{"formula": "the third intermediate in the aqueous cleavage of the Si-O bond of SiF3-OSi(NH2)3 (a cluster model of silicon oxynitride) by H3PO4", "case": "3 further explicit waters, etchant at 1 mol/L, associative path; at this point: adduct", "xc": "ωB97M-V/SMD//B3LYP-D4", "WBI(Si–O_leaving)": 0.52, "q_IAO(central Si) [e]": 1.92, "net atomic charge of the leaving O from IAO population analysis [e]": -1.00}
{"formula": "second transition state in the aqueous cleavage of the Si-O bond of Si(CH2Cl)(CH3)2-OSiH3 (a cluster model of a silylated oxide or low-k film) by F⁻", "case": "3 further explicit waters, etchant at 1 mol/L, associative path; at this point: Si-O breaks", "xc": "ωB97M-V/SMD//B3LYP-D4", "WBI(Si–O_leaving)": 0.18, "q_IAO(central Si) [e]": 1.58, "net atomic charge of the leaving O from IAO population analysis [e]": -1.03}
{"formula": "fourth TS on the aqueous pathway for HF2⁻-induced Si–O bond cleavage in the Si(OSiH3)F2–OSiH3 cluster representing SiO2", "case": "4 further explicit waters, etchant at 1 mol/L, associative path; at this point: Si-O breaks", "xc": "ωB97M-V/SMD//B3LYP-D4", "WBI(Si–O_leaving)": 0.11, "q_IAO(central Si) [e]": 2.00, "net atomic charge of the leaving O from IAO population analysis [e]": -0.87}
{"formula": "third intermediate in the aqueous cleavage of the Si-O bond of SiF3-OAl(OH)2(H2O) (a cluster model of a silicate of Al) by HF", "case": "3 further explicit waters, etchant at 1 mol/L, associative path; at this point: adduct", "xc": "ωB97M-V/SMD//B3LYP-D4", "WBI(Si–O_leaving)": 0.48, "q_IAO(central Si) [e]": 2.00, "net atomic charge of the leaving O from IAO population analysis [e]": -0.85}
{"formula": "the second transition state in the aqueous cleavage of the Si-O bond of Si(OH)2F-OSiH3 (a cluster model of SiO2) by HF2⁻", "case": "4 further explicit waters, etchant at 1 mol/L, associative path; at this point: H transfer", "xc": "ωB97M-V/SMD//B3LYP-D4", "WBI(Si–O_leaving)": 0.42, "q_IAO(central Si) [e]": 1.95, "net atomic charge of the leaving O from IAO population analysis [e]": -0.92}
{"formula": "intermediate in the aqueous cleavage of the Si-O bond of Si(CH3)(OH)2-OSiH3 (a cluster model of a low-k organosilicate) by HF", "case": "6 further explicit waters, etchant at 1 mol/L, associative path; at this point: adduct", "xc": "ωB97M-V/SMD//B3LYP-D4", "WBI(Si–O_leaving)": 0.57, "q_IAO(central Si) [e]": 1.80, "net atomic charge of the leaving O from IAO population analysis [e]": -1.04, "WBI(Si–F, new bond)": 0.38}
{"formula": "first intermediate along the pathway for aqueous Si–O cleavage by HF in SiO2 modeled as the Si(OH)F2-OSiH3 cluster", "case": "2 further explicit waters, etchant at 1 mol/L, associative path; at this point: adduct", "xc": "ωB97M-V/SMD//B3LYP-D4", "WBI(Si–O_leaving)": 0.69, "q_IAO(central Si) [e]": 2.01, "net atomic charge of the leaving O from IAO population analysis [e]": -1.03}
{"formula": "first intermediate in the aqueous cleavage of the Si-O bond of Si(OH)2-O in the ring Si(OH)2O(SiH2O)2 (a cluster model of strained SiO2) by H3PO4 with H3O⁺", "case": "3 further explicit waters, etchant at 1 mol/L, its parts already together, associative path; at this point: adduct", "xc": "ωB97M-V/SMD//B3LYP-D4", "WBI(Si–O_leaving)": 0.68, "q_IAO(central Si) [e]": 1.86, "net atomic charge of the leaving O from IAO population analysis [e]": -1.01}
{"formula": "first intermediate in the aqueous cleavage of the Si-O bond of SiF-O at a corner of the cube Si8O12, whose other corners bear H (a cluster model of SiO2) by HF", "case": "3 further explicit waters, etchant at 1 mol/L, associative path; at this point: adduct", "xc": "ωB97M-V/SMD//B3LYP-D4", "WBI(Si–O_leaving)": 0.66, "q_IAO(central Si) [e]": 1.97, "net atomic charge of the leaving O from IAO population analysis [e]": -1.01}